Simulation summary

1. tetragonal Pt₂AuAl (space group P4/mmm, no. 123): PBEsol K0 224 GPa
2. trigonal SnGe₂ (space group P3̄m1, no. 164): HSE06 electronic DOS in a window of about ±0.2 eV centered on the Fermi energy 0.026 states/eV per atom